Simulation summary

crystal; space group; theory; hole conductivity effective mass (directional harmonic mean) [m0]
rock-salt SrSe; -; DFT (LDA); 0.395
Ga2AlPSb2; I-4m2; WC; 0.107